Within HSE, Cu2InScSe3S (P1, triclinic) is found to have a calculated band gap of 2.03 eV.
Ca2AuP (R3m, rhombohedral) was studied in TASK, where its mean electron mass equals 0.51 m_e.
Within SevenNet-l3i5 (machine-learned potential), ZrOsGa (P-62m, hexagonal) is found to have a shear modulus (Hill average) of 31.82 GPa, a Young's modulus (Hill average) of 90.21 GPa, an elastic constant C11 of 230.5 GPa, an elastic constant C12 of 161.1 GPa, an elastic constant C13 of 167.4 GPa and an elastic constant C33 of 196.2 GPa.
InAl3AsSb3 (Pm, monoclinic) was studied in r2SCAN+D3(BJ), where its hole mass (harmonic mean over directions) equals 0.168 m_e.
BeHgS2 (Pmn21, orthorhombic) was studied in HSE (remark: doubtful: it includes the strain energy of another functional's geometry), where its energy of formation equals -0.62 eV/atom.
Within PET-OMAD-S (machine-learned potential), K2MgCdAs2 (P-4m2, tetragonal) is found to have a lowest optical phonon at the zone centre (negative if imaginary) of 84.18 cm⁻¹.
Within vdW-DF3-opt1, Mo4SnPN2 (P-6m2, hexagonal) is found to have an energy of formation of -0.31 eV/atom.
Within HSE, Ba2CaH6 (P-3m1, trigonal) is found to have a calculated band gap of 3.07 eV.
zinc-blende beryllium selenide was studied in GGA-PBEsol, where its static permittivity equals 7.8.
Within LDA, AlB2AsPSb (Cm, monoclinic) is found to have a mean electron mass of 0.39 m_e.
Hg3Mg5S5Se3 (P3m1, trigonal) was studied in PET-MAD-S 1.6 (machine-learned potential), where its volume equals 25.3 Å³/atom.
Within PET-OMAD-S (machine-learned potential), CaCd2As2 (P-3m1, trigonal) is found to have a bulk modulus of 54 GPa.
Within HSE, ZrGa2Al3 (P-4m2, tetragonal) is found to have a calculated band gap of 0.00 eV.
Within r²SCAN, Ca3Bi2 (calcium bismuthide) (P-3m1, trigonal) (remark: doubtful: it relaxed to a cell whose proportions differ from the given one's by over 8%) is found to have a volume of 35.8 Å³/atom.
Pb3Sn2S2Se3 (R3m, rhombohedral) was studied in r²SCAN (remark: without LO-TO splitting), where its top optical phonon equals 222 cm-1.
CsKBi2O4 (C2) was studied in r²SCAN, where its volume equals 22.4 Å³/atom.